Simulation summary

According to r²SCAN+rVV10, the etch step (*O)3SiF + H2O(g) → (*O)2SiF(OH) + *OH (H2O breaking the Si-O back bond) on amorphous SiO2 with a free OH density of 1.4 nm⁻² (Si center, neighbors before reaction F (1.58 Å), O (1.63 Å), O (1.63 Å) and O (1.65 Å), scission of the 1.65 Å bond, 1.45 nm² cell) (remark: one patch of a glass that a learned potential made; one site of one small amorphous model; the surface is metastable, as it has a lower form; charges from the smooth valence density) has a q_Bader(TS) summed over the atoms from the gas of -0.05 e and a total Bader charge of the gas-derived atoms in the adsorbed product state of -0.12 e. According to r²SCAN+rVV10, the etch step *ZnF + HF(g) → *ZnF-F + H (on 1 O), where F is shared with Zn and Zn (HF splitting its H-F bond) on fluorinated wurtzite ZnO(10-10), with 11.9 F per nm² (at a site with one Zn that starts bonded to O at 1.88, O at 1.93, O at 1.99 and F at 2.05 Å, 1.34 nm² cell) (remark: the saddle covers only a later part of the step; the surface is metastable, as it has a lower form; charges from the smooth valence density) has a q_Bader(TS) summed over the atoms from the gas of -0.09 e. At the r²SCAN+rVV10 level, the etch step *GaCl2 + Cl2(g) → *GaCl2-Cl + Cl (on 1 As), where Cl is shared with Ga (Cl2 splitting its Cl-Cl bond; once the site has reacted with 2 Cl2) on bare (110) surface of GaAs (1.35 nm² supercell) (remark: the molecule first splits at other atoms; the saddle covers only a later part of the step; charges from the smooth valence density) shows a q_Bader(TS) summed over the atoms from the gas of -1.05 e. At the r²SCAN+rVV10 level, the reaction GaCl3(g) → GaCl2* + Cl* (dissociative adsorption; GaCl2 goes to the P atom and Cl to the Ga atom) at two bonded surface atoms (bare Ga and bare P) on clean (110) GaP (1.25 nm² surface cell) (remark: charges from the smooth valence density) shows a total atomic charge from Bader analysis of the atoms that came from the gas, at the TS of -0.42 e and a total Bader charge of the atoms that came from the gas, with the products adsorbed of -0.48 e. At the r²SCAN+rVV10 level, the etch step HCl(g) → Cl (held as an anion, near the surface but with no covalent bond to it) + H (on 1 O) (HCl splitting its H-Cl bond, starting over Ta and O) on amorphous Ta2O5 with 4.7 OH per nm² (1.27 nm² cell) (remark: one patch of a glass that a learned potential made; the surface is metastable, as it has a lower form; charges from the smooth valence density) shows a total Bader charge of the gas-derived atoms in the adsorbed product state of -0.08 e.